Crystal & Symmetry & Case & Theory & Remark & Result \\
\hline
Ta$_{2}$C (ditantalum carbide) & P$\bar{3}$m1 & zirconium impurity atoms dissolved, rich limits from the elemental reference phases or the onset of spontaneous vacancy formation, neglecting secondary compound phases & r2SCAN meta-GGA & this method missed its lab check & Ta-rich equilibrium activation enthalpy of diffusion via V_Ta, with its most stable site as the zero of energy 8.72 eV; Q (V_Ta mechanism, equilibrium, C-rich, from the most stable site) 7.63 eV \\
TaC (tantalum(IV) carbide) & Fm$\bar{3}$m & iron impurity atoms dissolved, rich limits from the elemental reference phases or the onset of spontaneous vacancy formation, neglecting secondary compound phases & r2SCAN meta-GGA & this method missed its lab check & Ta-rich equilibrium activation enthalpy of diffusion via V_Ta, with its most stable site as the zero of energy 7.11 eV; Q (V_C mechanism, equilibrium, Ta-rich, from the most stable site) 4.12 eV; Q (V_Ta mechanism, equilibrium, C-rich, from the most stable site) 6.48 eV; C-rich equilibrium activation enthalpy of diffusion via V_C, with its most stable site as the zero of energy 6.01 eV \\
TaSi2 & P6222 & dissolved Cr, rich limits set by the pure elements or spontaneous vacancies, ignoring other compounds & PBEsol on r2SCAN geometries & the same calculation in r2SCAN missed its lab check; this route is in doubt & Ta-rich equilibrium activation enthalpy of diffusion via V_Ta, with its most stable site as the zero of energy 9.03 eV; Q (V_Ta mechanism, equilibrium, Si-rich, from the most stable site) 7.29 eV \\